DFT results

amorphous SiO2 with 4.1 OH groups/nm², surface O atom (bonded to Si, and to In of the adsorbate; 0.4 Å below the adsorbate-free surface's top heavy atom; one of 2 alike) beside the adsorbed product of the step O-H* + O-InMe2* → (O)2InMe* + CH4 (earlier: InMe3 binds at O-H and loses Me as CH4), coverage 0.69 × 10¹⁴ cm⁻² by r²SCAN on r²SCAN+rVV10 geometries (remark: one small patch, and a learned potential made the glass; the surface is metastable, as it has a lower form; the product may have lower forms) → ground-state Bader charge of O -1.46 e, Bader charge of O with the core hole (hole charge included) -0.83 e, range of initial-state O 1s core-level shifts among like atoms (max − min) 0.15 eV
a-Si3N4 with 4.3 NH2/nm² and 4.3 NH/nm², surface N atom (bonded to 3 Si; 3.7 Å below the adsorbate-free surface's top heavy atom) beside intact adsorbed Mo(NMe2)4, coverage 0.86 × 10¹⁴ cm⁻² by r²SCAN on r²SCAN+rVV10 geometries (remark: one small patch, and a learned potential made the glass; the surface is metastable, as it has a lower form; partly dissociated, with a bond stretched by over 18%; a bond of the surface opens) → ground-state Bader charge of N -2.29 e, Bader charge of N with the core hole (hole charge included) -1.72 e
bare C54-TiSi2(001), HfCl4 adsorbed on a full inhibitor layer of acetic acid (bound by AcOH → C2H3O2* + H*; 3.2 per nm²), 1.57 nm² cell by r²SCAN+rVV10 (remark: the slab has a lower form) → closest approach of the molecule's Hf to any inhibitor O atom 2.09 Å, Hf height of the precursor above the pristine layer's top heavy atom -0.6 Å, adsorbate net charge from Bader analysis -0.16 e
HCHO/Rh(111) by rev-vdW-DF2 (remark: this method missed its lab check on binding energies) → harmonic-oscillator adsorption free energy at 10 Pa, 200 °C 0.17 eV, harmonic-oscillator adsorption free energy at 10 Pa, 300 °C 0.43 eV, harmonic-oscillator adsorption free energy at 10 Pa, 400 °C 0.69 eV
isolated system of one neutral rhodium atom and one neutral tellurium atom, lowest state identified, negative values mean the tellurium end is negative by scalar-relativistic r²SCAN → dipole moment at a separation of 0.8 Å 2.52 D, dipole moment at a separation of 0.9 Å 1.76 D, dipole moment at a separation of 1 Å 1.05 D, dipole moment at a separation of 1.1 Å 0.96 D, dipole moment at a separation of 1.2 Å 0.04 D, dipole moment at a separation of 1.3 Å 0.91 D
amorphous oxide with a metal composition of In:Ga:Zn = 3:2:1, Zn atom (bonded to 4 O at 1.94 to 2.14 Å), non-defective cell, melt-quench realization 1 by r2SCAN (remark: such values missed their lab check; a learned potential made the glass) → ⁶⁷Zn quadrupole coupling constant (C_Q) 30.6 MHz, η (EFG) 0.21
(42-63) twin interface in MoP (WC type) by r2SCAN (remark: not checked against measurements) → separation work with plain, relaxed crystal surfaces as the final state 2.89 J m-2, single-crystal cleavage work parallel to the boundary planes 4.82 J m-2
pristine (100) facet of Cu, ordered monolayer of the phosphonic acid C10H6F17O3P (R-PO(OH)2 → RPO3H* + ½ H2, R = 1H,1H,2H,2H-perfluorodecyl) by optB88-vdW on rev-vdW-DF2 geometries (remark: not checked against measurements; a small difference, which magnifies errors) → ΔE per added molecule (2.25 → 2.63 molecules/nm², ΔE < 0 favorable) -4.1 eV, ΔE per added molecule (2.63 → 3.16 molecules/nm², ΔE < 0 favorable) -2.4 eV
0.5 ML O(3-fold hollow)/Mo(110)-(2×1), N atom (in C2H6N; bonded to 2 C, and to 2 Mo of the surface) of the adsorbed product of the step Ti(NMe2)4 → Ti(NMe2)3* + NMe2*, coverage 0.89 × 10¹⁴ cm⁻² by r²SCAN ΔSCF on r²SCAN+rVV10 geometries (remark: not checked against measurements; the product may have lower forms) → Fermi-referenced N 1s BE plus the adsorbate-free surface's work function, minus the 1s BE of nitrogen bonded to 2 C and Ti in gas-phase TDMAT 0.49 eV, initial-state part of the N 1s shift (relative to N bonded to 2 C and Ti in gaseous Ti(NMe2)4, after adding the adsorbate-free surface's work function) 2.71 eV, final-state (screening) part of the N 1s shift (relative to N bonded to 2 C and Ti in gaseous Ti(NMe2)4, after adding the adsorbate-free surface's work function) -2.22 eV
gas-phase silylation Ir(acac)(CO)2 + SiH2Cl2 → Ir(SiHCl2)(CO)2 + Hacac, Hacac: acetylacetone (enol), acac: acetylacetonate by PBE0-D3(BJ)//ωB97X-D3(BJ) (remark: not checked against measurements) → H(TS) − ΣH(isolated starting reactants) at 298 K for step 2 of 2 on the singlet path 82.9 kJ/mol
dissociative ionization of gaseous CrO2(OH) into CrO(OH) + O⁺ + 2 e⁻ by electron impact by ωB97M-V//ωB97X-D3(BJ) (remark: not checked against measurements; the double hybrid and the other functionals disagree) → 0 K thermochemical limit for the reaction 18.16 eV
gaseous WFCl2⁻, quintet, anion of: dichlorofluorotungsten by ωB97M-V//ωB97X-D3(BJ) (remark: a ground state's spin is unsure) → electronic energy of the triplet state with respect to the quintet state 0.09 eV
supported cluster of 5 silver atoms on bare β-Mo2N(001), lowest-energy 3D or upright configuration by PBEsol → shortest Ag-Ag internuclear distance in the cluster 2.67 Å, shortest interatomic distance to N in the surface 2.30 Å, net Bader charge of the cluster -0.67 e, net spin magnetisation of the cluster by Hirshfeld partitioning 0.0 μB, E_adh, frozen free-cluster reference (positive = bound) 6.87 eV
aqueous [MoF(OH)5]²⁻, octahedral, triplet by ωB97M-V/SMD//B3LYP-D4 with no outer waters → Mo–F Wiberg bond index 0.44, smallest WBI between Mo and coordinated OH⁻ 0.50, largest Mo–O(hydroxo) Wiberg bond index 0.69
transition state of the gas-phase abstraction Ru(cymene)(chd) + OH → Ru(cyclo[C(CH(CH3)2)CHCHC(CH2)CHCH])(chd) + H2O, doublet path; chd: 1,3-cyclohexadiene, cymene: p-cymene by ωB97X-D3(BJ) → modulus of the imaginary frequency ω‡ 1437 1/cm, length of the additional Ru-O bond between the two reactants 2.15 Å, Ru-O MBO (additional reactant–reactant bond) 0.45, q_Hirshfeld (first reactant fragment) 0.15 e, net spin population (α − β) on the first reactant moiety 0.94
gas-phase reaction AlMe2(OiPr) → AlMe2(OH) + propene by ωB97M-V//PBE0-D3(BJ) (remark: not checked against measurements) → HTS − H_reactants at 298 K, single step 262.5 kJ/mol, one-step free-energy barrier, ΔG‡, at T = 298 K and p = 1 bar 261 kJ/mol, one-step free-energy barrier, ΔG‡, at T = 500 K and p = 1 bar 260 kJ/mol, one-step free-energy barrier, ΔG‡, at T = 700 K and p = 1 bar 258 kJ/mol
one Na atom on defect-free freestanding single-layer 1H-MoSe2, adsorption configuration, supercell of 81 atoms excluding the adatom by HSE06+rVV10 on r²SCAN+rVV10 geometries (remark: the spin state depends on the k-mesh) → highest occupied molecular orbital (HOMO) energy with respect to the vacuum on the atom's side of the sheet -3.55 eV, ε_LUMO relative to E_vac on the atom's side -3.19 eV
interstitial H near the Si(111)/SiO2 interface, site in a-SiO2 at 0.1 Å from interface no. 2, coordinated by 2 Si in the +1 state and by 1 Si in the -1 state by HSE06 (remark: one site in one model) → total spin magnetic moment (q = -1) 0.00 μB, d_min of the H atom (bond to Si, q = -1) 1.502 Å, IAO charge of the H atom, charge state -1 -0.15 e
germanium-I, Si at a substitutional site, charge state 0, defect concentration 1×10²⁰ cm⁻³, T = 300 K, within the RTA by HSE06 (partly with r²SCAN force constants) + T-matrix and Boltzmann transport (remark: the same calculation in r2SCAN missed its lab check) → frequency below which phonons contribute 50% of κL 1.3 THz, phonon MFP at 50% thermal conductivity accumulation 530 nm
zinc-blende indium monophosphide (F-43m), substitutional B on the In site, charge 0, Td symmetry, atom: the defect's B, with 4 P as neighbours by r2SCAN → ωE (stiffest axis, all other atoms clamped) 457 1/cm, middle principal Einstein frequency of the atom with the rest of the lattice held fixed 457 1/cm, lowest principal Einstein frequency of the atom with the rest of the lattice held fixed 456 1/cm
amorphous InGaZnO4 generated with a cooling rate of 3 K/ps, O atom (bonded to 2 In, 1 Ga and 1 Zn; 3.95 Å from the defect) at interstitial H (charge -1; as H on metal; nearest metals Zn at 1.7 Å, In at 1.8 Å, In at 2.8 Å, Ga at 3.3 Å and Zn at 3.5 Å) by r2SCAN (remark: not checked against measurements; a learned potential made the glass; usually not the lowest form at this charge; without the cell's charged background, about 0.2 eV higher per unit of positive charge; with the core hole its sign may differ) → O 1s binding energy shift without final-state effects, relative to the O average in the defect-free film 0.76 eV, O 1s binding energy shift in the initial-state approximation, relative to the same atom without the defect 0.07 eV
Aurivillius-phase strontium bismuth tantalum oxide (Cmc21), substitutional Pb on the Bi site by DD-RSH-CAM (remark: this charge state isn't settled) → Pb–O nearest-neighbour bond length for charge +1 2.08 Å, off-center displacement of Pb (charge state +1) 0.32 Å, Pb–O nearest-neighbour bond length for charge -1 2.34 Å, off-center displacement of Pb (charge state -1) 0.18 Å
one Al atom on free-standing pristine monolayer 1H-WSe2, at the transition state for passing through by r²SCAN+rVV10 → distortion energy of the sheet 5.73 eV
an As dangling bond (backed by one Al, one Ga and one In) near the interface of Al2O3 on As-terminated In0.5Ga0.5As(001), 1.1 Å into the In0.5Ga0.5As from interface 1, the upper As-terminated (001) face of In0.5Ga0.5As against Al2O3, total charge 0, reaction: among the atoms of As• + H2O, a step that breaks O-H and forms As-H by HISS (remark: one path at one site in one model; a more direct path may be much lower; may include a change elsewhere in the stack; not checked against measurements) → transition-state energy, ETS, with the bare neutral dangling bond and H2O in the gas phase as the energy zero 0.06 eV